First-principles data

Ge2ZrSiO6 (P4/mmm, No. 123) / PBEsol / ρ_calc: 5.145 g/cm³ / nearest-neighbor distance averaged over all atoms: 1.995 Å / cell parameter a: 3.947 Å / unit-cell edge length c: 7.469 Å / Si-site bond length averaged over the 6 nearest neighbours: 1.865 Å
MoP (Fm-3m) / PBEsol / ρ_calc: 7.174 g/cm³ / nearest-neighbor distance averaged over all atoms: 2.449 Å / cell parameter a: 4.898 Å / closest interatomic contact involving molybdenum: 2.449 Å; vs experiment: MoP (hexagonal, P-6m2): density 7.34 g/cm³ (298 K)
Ti2Ta3NbN6 (P-6m2, No. 187) / PBEsol / ρ_calc: 11.20 g/cm³ / nearest-neighbor distance averaged over all atoms: 2.156 Å / cell parameter a: 2.938 Å / unit-cell edge length c: 16.17 Å / Ti-site bond length averaged over the 6 nearest neighbours: 2.142 Å
Ba3Pb3Nb4S16 (C2/m, No. 12) / PBEsol / ρ_calc: 4.501 g/cm³ / nearest-neighbor distance averaged over all atoms: 2.416 Å / cell parameter a: 17.71 Å / unit-cell parameter b: 6.811 Å / unit-cell edge length c: 12.33 Å / angle β between the conventional lattice vectors a and c: 107.9 deg
YGa3N4 (Pm-3m) / PBE / ρ_calc: 6.412 g/cm³ / nearest-neighbor distance averaged over all atoms: 2.255 Å / cell parameter a: 4.510 Å / Ga-site bond length averaged over the 6 nearest neighbours: 2.255 Å
TiMo3Te8 (P-6m2) / rev-vdW-DF2 / ρ_calc: 7.305 g/cm³ / nearest-neighbor distance averaged over all atoms: 2.743 Å / cell parameter a: 3.572 Å / unit-cell edge length c: 27.91 Å / Ti-site bond length averaged over the 6 nearest neighbours: 2.759 Å
TaSnS3Se (P3m1) / PBE+D3(BJ) / ρ_calc: 6.147 g/cm³ / nearest-neighbor distance averaged over all atoms: 2.540 Å / cell parameter a: 3.532 Å / unit-cell edge length c: 11.87 Å / Ta-site bond length averaged over the 6 nearest neighbours: 2.557 Å
Pb3SnSe4 (P4mm, No. 99) / rev-vdW-DF2 / ρ_calc: 7.776 g/cm³ / nearest-neighbor distance averaged over all atoms: 2.962 Å / cell parameter a: 5.265 Å / unit-cell edge length c: 8.136 Å / Se-site bond length averaged over the 4 nearest neighbours: 2.975 Å
CuGaTe2 (I41/amd) / PBEsol / ρ_calc: 7.374 g/cm³ / nearest-neighbor distance averaged over all atoms: 2.714 Å / cell parameter a: 5.603 Å / unit-cell edge length c: 11.15 Å / closest interatomic contact involving copper: 2.685 Å; vs experiment: CuGaTe2 (chalcopyrite, I-42d): density 5.99 g/cm³
Pd2Ge (P63/mmc, No. 194) / PBEsol / ρ_calc: 10.81 g/cm³ / nearest-neighbor distance averaged over all atoms: 2.569 Å / cell parameter a: 4.265 Å / unit-cell edge length c: 5.567 Å / average distance from the Pd site to its first coordination shell: 2.777 Å; vs experiment: Pd2Ge (Fe2P type, P-62m): density 10.69 g/cm³ (X-ray density)
B2 IrTi / PBE / ρ_calc: 13.14 g/cm³ / nearest-neighbor distance averaged over all atoms: 2.701 Å / cell parameter a: 3.119 Å / Ti-site bond length averaged over the 8 nearest neighbours: 2.701 Å
Zr3NbO8 (Pmm2, No. 25) / LDA / ρ_calc: 6.442 g/cm³ / nearest-neighbor distance averaged over all atoms: 2.060 Å / cell parameter a: 3.552 Å / unit-cell parameter b: 7.095 Å / unit-cell edge length c: 5.058 Å / Nb-site bond length averaged over the 4 nearest neighbours: 2.034 Å